DFT results

r2SCAN meta-GGA gives dissolved V in trimolybdenum silicide (#223) (rich limits set by the pure elements or spontaneous vacancies, ignoring other compounds) (remark: this method missed its lab check) an equilibrium activation energy of diffusion by Mo vacancies, from its most stable site (Mo-rich) of 5.29 eV and an equilibrium activation energy of diffusion by Mo vacancies, from its most stable site (Si-rich) of 4.85 eV.

PBEsol on r²SCAN geometries gives dissolved Ir in molybdenum disilicide (#139) (rich limits set by the pure elements or spontaneous vacancies, ignoring other compounds) (remark: the same calculation in r2SCAN missed its lab check; may not be converged with the cell's size; this route is in doubt) an equilibrium activation energy of diffusion by Mo vacancies, from its most stable site (Mo-rich) of 9.68 eV, an equilibrium activation energy of diffusion by Si vacancies, from its most stable site (Mo-rich) of 2.87 eV, an equilibrium activation energy of diffusion by Mo vacancies, from its most stable site (Si-rich) of 7.87 eV and an equilibrium activation energy of diffusion by Si vacancies, from its most stable site (Si-rich) of 6.48 eV.

optB86b-vdW on r²SCAN geometries gives dissolved Zn in Mo2C (Pbcn) (rich limits set by the pure elements or spontaneous vacancies, ignoring other compounds) (remark: the same calculation in r2SCAN missed its lab check) an equilibrium activation energy of diffusion by Mo vacancies, from its most stable site (Mo-rich) of 5.29 eV and an equilibrium activation energy of diffusion by Mo vacancies, from its most stable site (C-rich) of 5.01 eV.

optB86b-vdW on r²SCAN geometries predicts that dissolved Zr in MoC (P-6m2) (rich limits set by the pure elements or spontaneous vacancies, ignoring other compounds) (remark: the same calculation in r2SCAN missed its lab check) has an equilibrium activation energy of diffusion by Mo vacancies, from its most stable site (Mo-rich) of 8.69 eV and an equilibrium activation energy of diffusion by Mo vacancies, from its most stable site (C-rich) of 8.24 eV.